compound & space group & system & theory & remark & mean electron effective mass [electron masses] \\
\hline
Cu$_{2}$HgSiS$_{4}$ & I$\bar{4}$2m, No. 121 & at p = 4 GPa & DFT-PBEsol & - & 0.15 \\
BaBiSe$_{2}$F & P4/nmm, No. 129 & uniaxial [110] strain of +1.5%, laterally clamped & DFT-HSE06 & - & 0.16 \\
scandia & C2/m, No. 12 & under +1.2% shear between [001] and [010] & SOGGA11 & doubtful & 3.02 \\
PbZn$_{4}$S$_{3}$Se$_{2}$ & Imm2, No. 44 & - & DFT-r2SCAN & doubtful & 0.75 \\
gamma-glycine (C$_{2}$H$_{5}$NO$_{2}$) & P3$_{1}$, No. 144 & at p = 4 GPa & rVV10 & - & 2.15 \\
BaMgS$_{2}$ & Pmmn, No. 59 & - & DFT-PBEsol & - & 0.49 \\
SrCa$_{2}$Tl$_{4}$O$_{9}$ & R32, No. 155 & - & DFT-r2SCAN & - & 0.31 \\
C$_{6}$H$_{6}$IN & P2$_{1}$/m, No. 11 & - & rVV10 & doubtful & 4.31 \\
H$_{2}$CdF$_{4}$ & C2/m, No. 12 & at p = 5 GPa & DFT-r2SCAN & - & 0.49 \\
BaAl2PbO6 & R-3 & - & DFT-HSE06 & - & 0.48 \\
NaInP & P$\bar{1}$, No. 2 & - & DFT (LDA) & doubtful: the gap is so narrow that the bands may be inverted & 0.28 \\
C$_{14}$H$_{14}$N$_{4}$O$_{6}$ & P$\bar{1}$, No. 2 & at p = 3 GPa & DFT (LDA) & doubtful & 2.92 \\
LaPtSbO$_{6}$ & P312, No. 149 & - & DFT-r2SCAN & doubtful & 2.79 \\
Cs2GeCl5Br & I4mm & -1.5% uniaxial strain along [001] & DFT-r2SCAN & - & 0.61 \\
Li2TlAsS4 & I-42m & - & SCAN & - & 0.89 \\
CS$_{14}$ & R$\bar{3}$m, No. 166 & - & rev-vdW-DF2 & - & 0.52 \\
C16H6Cl2N4 & P21/c & at 1 GPa & DFT-r2SCAN & doubtful: the cell may not be fully relaxed & 2.05 \\
orthorhombic magnesium silicon nitride & - & +1.6% [001] uniaxial strain & DFT-PBEsol & - & 0.35 \\
MgNa$_{2}$SnS$_{4}$ & P$\bar{4}$2m, No. 111 & - & DFT (LDA) & - & 0.28 \\
C10H12Sb2O4 & P-1 & - & TASK & - & 1.57 \\
Mo$_{2}$S$_{2}$SeTe & - & 2D sheet, biaxial in-plane strain ε = +2.4% & DFT-r2SCAN & - & 0.45 \\
ullmannite-type IrBiSe & - & -0.8% [111] uniaxial strain & MS1 & - & 0.26 \\
RbCl$_{2}$ & I4/mmm, No. 139 & under biaxial strain of +3% in the (110) plane & r²SCAN+D3(BJ) & - & 1.51 \\
InSiTe$_{3}$ & - & 2D sheet, biaxial in-plane strain ε = +1.5% & GLLB-SC & - & 0.36 \\